Simulation summary

compound & system & method & remark & result \\
\hline
amorphous InGaZnO$_4$ (a-InGaZnO$_4$) & O atom (bonded to 2 Ga and 1 Zn at 1.78 to 1.98 Å), sample 8, generated by quenching, no defect introduced & HSE06 on r²SCAN geometries & such values missed their lab check; a learned potential made the glass & C_Q (e²qQ/h) of ¹⁷O 4.53 MHz \\
amorphous In-Ga-Zn oxide (In:Ga:Zn = 4:2:3) & O atom (neighbours Ga at 1.81 Å (which has 4 O), Ga at 1.87 Å (4 O), Ga at 1.91 Å (4 O); 2.42 Å from the defect) at an O vacancy (charge +2; the missing O was bonded to 2 In and 2 Ga; nearest metals Ga at 2.3 Å, In at 2.3 Å, Ga at 2.6 Å, In at 2.6 Å and In at 3.4 Å) & LAK on r²SCAN geometries & such values missed their lab check; a learned potential made the glass & C_Q (e²qQ/h) of ¹⁷O 5.49 MHz; asymmetry parameter η of the electric field gradient tensor 0.29 \\
amorphous In-Ga oxide (In:Ga = 1:1) & O atom (bonded to 2 In and 1 Ga; to 3 In and 1 Ga without the defect; 2.84 Å from the defect) at an O vacancy (charge +2; the missing O was bonded to 1 In and 2 Ga; nearest metals In at 2.1 Å, Ga at 2.2 Å, Ga at 2.3 Å, Ga at 2.7 Å and Ga at 3.2 Å) & HSE06 on r²SCAN geometries & such values missed their lab check; a learned potential made the glass; includes a lasting rearrangement of the glass & C_Q (e²qQ/h) of ¹⁷O 4.14 MHz \\
amorphous indium gallium zinc oxide with an atomic ratio of In:Ga:Zn = 1:1:2 & O atom (bonded to 1 Ga and 2 Zn; 2.81 Å from the defect) at an O vacancy holding one H (charge -1; as H on metal; the missing O was bonded to 1 In, 1 Ga and 2 Zn; nearest metals Zn at 2.0 Å, Ga at 2.0 Å, In at 2.1 Å, Zn at 2.3 Å and Zn at 3.4 Å) & r²SCAN & such values missed their lab check; a learned potential made the glass; it may ionize in a larger cell; metals trap two of the electrons, and in HSE06 such forms are almost never as stable as charge +1 & C_Q (e²qQ/h) of ¹⁷O 4.78 MHz; asymmetry parameter η of the electric field gradient tensor 0.53 \\